Calculations on triclinic Mg4Sn2SiGeN8 [No. 1] with optB86b-vdW yield a CBM effective mass of 0.24 m₀.
With PBEsol, we obtain for tetragonal Sc2GaN3 [No. 139] a CBM effective mass of 0.23 m₀.
With LDA, we obtain for monoclinic Li12Cl9I2Br [No. 12] a CBM effective mass of 0.43 m₀.
With LDA, we obtain for a nanosheet of trigonal SnSSe [No. 156] (4-layer) a CBM effective mass of 0.35 m₀.